wurtzite ZnO (P63mc), In on Zn's site next to a vacancy of Zn, charge +1, spin 1, about Cs symmetry, nucleus: Zn with 4 O at 1.94 to 2.00 Å, 2.0 Å from the atom with the most spin, mean of 2 alike, the lower in isotropic coupling's size of 2 such
functional: HSE06 hybrid DFT
remark: the isotropic part lacks core polarization
⁶⁷Zn A-tensor principal value closest to zero: -8.11 MHz
intermediate-magnitude principal value of the ⁶⁷Zn hyperfine tensor: -8.83 MHz
largest-magnitude principal value of the ⁶⁷Zn hyperfine tensor: -11.1 MHz